amorphous Al2O3 with 7.2 OH per nm², reaction C4H4N* + H2 → pyrrole + H* at a full inhibitor layer of pyrrole (bound by pyrrole + OH* → C4H4N* + H2O; 2.7 per nm²), 1.11 nm² cell | r2SCAN+rVV10 (remark: one patch of a glass that a learned potential made; the slab has a lower form) | Bader atomic charge of the Al atom taking part in the reaction, at the transition state: 2.58 e | Bader atomic charge of the N atom taking part in the reaction, at the transition state: -1.39 e